Q: What does GGA-PBEsol give for TaSi2C3 (P3m1) (-1% uniaxial strain along [0001])?
A: The DOS near EF (about ±0.2 eV) is 0.390 states/eV per atom, the strain energy Es is 1.410 meV/atom and the axial stress under uniaxial loading (tensile positive) is -4.005 GPa.

Task: estimate the HISS result for Pt₂AgGa₂ (P-3m1, No. 164) (at the lattice parameters of Pt₂ZnGa₂).
Answer: DOS near EF (about ±0.2 eV) 0.280 states/eV per atom

Task: estimate the HSEsol result for Hf₃Se (Cmcm, No. 63).
Answer: DOS near EF (about ±0.2 eV) 0.394 states/eV per atom

Q: What does r²SCAN give for CoSnSi (F-43m, No. 216)?
A: The DOS near EF (about ±0.2 eV) is 0.418 states/eV per atom, the mean Fermi velocity ⟨vF⟩ is 6.921 10⁵ m/s, the Drude plasma energy ħω_p averaged over directions is 5.806 eV and the ⟨ρλ⟩ (orientational average) is 10.56 10⁻¹⁶ Ω m².